Computed values

1. Nb3Au (111) on a Ge2Sb2Te5 (0001) substrate: r2SCAN+rVV10 (remark: this method failed a lab check: work of separation) work of separation per unit area 2.72 J m⁻²